{"formula": "HfIn6S8", "sg": "Fm-3m", "xc": "r²SCAN+rVV10, from the optical spectrum", "intraband plasma frequency [eV]": 3.94}
{"formula": "Ti2Ni2Sn", "sg": "P42/mnm", "xc": "r²SCAN, from the optical spectrum", "intraband plasma frequency [eV]": 1.95}
{"formula": "Hf12Li3MgN16", "sg": "Im-3m", "xc": "r²SCAN, from the optical spectrum", "intraband plasma frequency [eV]": 5.49}
{"formula": "CNTi2", "sg": "R-3m", "xc": "r²SCAN, from the optical spectrum", "intraband plasma frequency [eV]": 6.32}